Calculations on Sc4Hf2Zr (Immm) with r2SCAN yield an occupation n_3d per Sc atom of 1.8, a band center ε_3d − EF of occupied Sc states of -0.93 eV, an occupation n_5d per Hf atom of 3.2, a band center ε_5d − EF of occupied Hf states of -1.27 eV, an occupation n_4d per Zr atom of 3.0 and a band center ε_4d − EF of occupied Zr states of -1.44 eV. With r2SCAN, we obtain for AcNpPO2 (Cmcm) an occupation n_6d per Ac atom of 1.2, a band center ε_6d − EF of occupied Ac states of -4.18 eV, an occupation n_5f per Ac atom of 0.4, a band center ε_5f − EF of occupied Ac states of -3.92 eV, an occupation n_6d per Np atom of 2.1 and a band center ε_6d − EF of occupied Np states of -4.07 eV. Calculations on Y3RhPd2In2Sn (Amm2) with r2SCAN yield an occupation n_4d per Y atom of 2.0, a band center ε_4d − EF of occupied Y states of -2.29 eV, an occupation n_4d per Rh atom of 8.5, a band center ε_4d − EF of occupied Rh states of -2.25 eV, an occupation n_4d per Pd atom of 9.3 and a band center ε_4d − EF of occupied Pd states of -3.36 eV. Calculations on CaNi3B2 (P6_422) with r2SCAN yield an occupation n_3d per Ni atom of 8.8, a band center ε_3d − EF of occupied Ni states of -2.61 eV, an occupation n_2p per B atom of 2.8 and a band center ε_2p − EF of occupied B states of -4.16 eV. Calculations on La2Rh4AuGe3 (P-4m2) with r2SCAN yield an occupation n_5d per La atom of 2.0, a band center ε_5d − EF of occupied La states of -2.78 eV, an occupation n_4f per La atom of 0.2, a band center ε_4f − EF of occupied La states of -1.90 eV, an occupation n_4d per Rh atom of 8.4 and a band center ε_4d − EF of occupied Rh states of -2.61 eV. With r2SCAN, we obtain for Ag3WO3F3 (R3) an occupation n_2p per F atom of 5.6 and a centre of gravity of the occupied F 2p states with respect to the top of the valence band of -4.52 eV. Calculations on MgHf2C (R-3m) with r2SCAN yield an occupation n_5d per Hf atom of 3.1, a band center ε_5d − EF of occupied Hf states of -2.47 eV, an occupation n_2p per C atom of 3.3 and a band center ε_2p − EF of occupied C states of -3.71 eV. With r2SCAN, we obtain for Ba2PtAu (Amm2) an occupation n_5p per Ba atom of 6.0, a band center ε_5p − EF of occupied Ba states of -14.10 eV, an occupation n_5d per Pt atom of 9.5, a band center ε_5d − EF of occupied Pt states of -2.53 eV, an occupation n_5d per Au atom of 9.8 and a band center ε_5d − EF of occupied Au states of -4.82 eV. With r2SCAN, we obtain for VCoGe (Pnma) an occupation n_3d per V atom of 3.9, a band center ε_3d − EF of occupied V states of -1.75 eV, an occupation n_3d per Co atom of 8.0, a band center ε_3d − EF of occupied Co states of -1.96 eV, an occupation n_4s per Ge atom of 1.4 and a band center ε_4s − EF of occupied Ge states of -9.66 eV. With r2SCAN, we obtain for Mg11Pd4Au9 (Cmmm) an occupation n_4d per Pd atom of 9.6, a band center ε_4d − EF of occupied Pd states of -2.85 eV, an occupation n_5d per Au atom of 9.8 and a band center ε_5d − EF of occupied Au states of -5.00 eV. Calculations on SrRh(BO3)2 (R-3) with r2SCAN yield an occupation n_4d per Rh atom of 7.0, a band center ε_4d − EF of occupied Rh states of -2.93 eV, an occupation n_2p per B atom of 1.0, a band center ε_2p − EF of occupied B states of -5.30 eV, an occupation n_2p per O atom of 4.9 and a band center ε_2p − EF of occupied O states of -3.77 eV. With r2SCAN, we obtain for AgCd (Pm-3m) an occupation n_4d per Ag atom of 9.9, a band center ε_4d − EF of occupied Ag states of -5.18 eV, an occupation n_4d per Cd atom of 10 and a band center ε_4d − EF of occupied Cd states of -9.44 eV. With r2SCAN, we obtain for Hf6ZnC4 (Cmcm) an occupation n_5d per Hf atom of 2.9, an occupation n_3d per Zn atom of 9.9, a band center ε_3d − EF of occupied Zn states of -7.33 eV, an occupation n_2p per C atom of 3.4 and a band center ε_2p − EF of occupied C states of -3.16 eV. With r2SCAN, we obtain for Ca8Pt3Au2 (Cmmm) an occupation n_5d per Pt atom of 9.5, a band center ε_5d − EF of occupied Pt states of -3.05 eV, an occupation n_5d per Au atom of 9.9 and a band center ε_5d − EF of occupied Au states of -4.98 eV. Calculations on C16H10BrNO4 (P-1) with r2SCAN+rVV10 yield an occupation n_2p per C atom of 2.7, a centre of gravity of the occupied C 2p states with respect to the top of the valence band of -4.83 eV, an occupation n_1s per H atom of 0.7, a centre of gravity of the occupied H 1s states with respect to the top of the valence band of -5.64 eV, an occupation n_2p per O atom of 4.4 and a centre of gravity of the occupied O 2p states with respect to the top of the valence band of -3.76 eV. Calculations on NaSn5 (P-42_1m) with r2SCAN yield an occupation n_5s per Sn atom of 1.5, a band center ε_5s − EF of occupied Sn states of -7.41 eV, an occupation n_5p per Sn atom of 2.6 and a band center ε_5p − EF of occupied Sn states of -2.90 eV.